Calculated properties

| Formula | Space group | System | Functional | Remark | E_f [eV atom⁻¹] | experimental value |
|---|---|---|---|---|---|---|
| α-PbO2-type GeO2 | - | - | PBEsol | doubtful: it includes the strain energy of another functional's geometry | -1.72 | GeO2 (amorphous): formation enthalpy = -1.855 eV/atom (298 K, glass) |
| Fe2SeS | - | sheet | SevenNet-0 (machine-learned potential) | - | -0.45 | - |
| full-Heusler FeCo2In | - | - | RPBE | doubtful: it includes the strain energy of another functional's geometry | 0.11 | - |
| Sn3CSi20 | P3m1 | - | MACE-MPA-0 (machine-learned potential) | - | 0.12 | - |
| orthorhombic ordered Ga0.4Al0.6As0.2Sb0.8 | Imm2 | - | PBE | - | -0.19 | - |
| orthorhombic Co1 Cu3 | Cmcm | - | PBEsol | - | 0.11 | - |
| NaSbO2 | C2/c | - | SCAN | doubtful: it includes the strain energy of another functional's geometry | -1.66 | - |
| orthorhombic N2 Ta1 W1 | Pmc21 | - | PBE | - | -0.62 | - |
| PtCu2 | C2/m | - | PBEsol | doubtful: it includes the strain energy of another functional's geometry | -0.10 | - |
| trigonal N4 Sn3 | P31c | - | SevenNet-0+D3(BJ) (machine-learned potential) | - | 0.15 | - |
| monoclinic Co8 Nb3 | C2/m | - | r2SCAN | doubtful: it includes the strain energy of another functional's geometry | 0.02 | - |
| tetragonal B2 C2 Pb1 | I4/mcm | - | PBE | - | 0.35 | - |
| trigonal Se1 Te1 Zr1 | P-3m1 | - | LDA | - | -1.17 | - |
| monoclinic Hf1 Se4 Sn1 | P2/m | sheet, 1-layer | PBE+D3(BJ) | - | -0.70 | - |
| rhombohedral N3 Ta1 W2 | R32 | - | r2SCAN | doubtful: it includes the strain energy of another functional's geometry | -0.58 | - |
| In2NP | P3m1 | - | PET-OMAD-S (machine-learned potential) | - | 0.06 | - |
| trigonal N3 Nb2 | P-3m1 | - | PBEsol | - | -0.96 | - |
| Ni3Sn4 | C2/m | - | PBEsol | doubtful: it includes the strain energy of another functional's geometry | -0.28 | formation enthalpy = -168 kJ/mol (298 K) |
| C49 TiSi2 | Cmcm | - | PBEsol | doubtful: it includes the strain energy of another functional's geometry | -0.67 | TiSi2 (orthorhombic, Fddd): formation enthalpy = -42.9 kcal/mol |
| orthorhombic ordered Sn0.75Si0.25O2 | Pmmm | - | PBE | - | -1.74 | - |
| AlN | P-6m2 | sheet, 1 layer | PBE | doubtful: it includes the strain energy of another functional's geometry | -0.83 | - |
| GeAsSe | Pnna | sheet, 1 layer | PET-OMAD-S+D3(BJ) (machine-learned potential) | - | 0.03 | - |
| monoclinic ordered HfSnS1.5Te2Se0.5 | Pm | - | PBE+D3(BJ) | - | -0.70 | - |
| PdAsP | Cc | - | PET-OMat-S (machine-learned potential) | - | -0.34 | - |
| InS | P63/mmc | - | PBE+D3(BJ) | - | -0.61 | InS (Pnnm): formation enthalpy = -138 kJ/mol |
| monoclinic O5 Pt3 S1 Zn1 | Pm | - | SevenNet-0 (machine-learned potential) | - | -0.54 | - |
| orthorhombic C1 Ge4 Si4 Sn1 | Imm2 | - | PET-OMAD-S (machine-learned potential) | - | 0.22 | - |
| In4AlGaAs6 | Cm | - | SevenNet-l3i5 (machine-learned potential) | - | -0.30 | - |
| rhombohedral ordered CaSi1.25Ge0.75 | R3m | - | r2SCAN | - | -0.47 | - |
| orthorhombic Ge2 Ni1 Pd1 | Pmn21 | - | LDA | doubtful: it includes the strain energy of another functional's geometry | -0.39 | - |
| Pd5Pt3Se8 | P1 | - | PET-OMat-S (machine-learned potential) | - | -0.32 | - |
| HfZrSe4 | C2/m | - | PBE+D3(BJ) | - | -1.34 | - |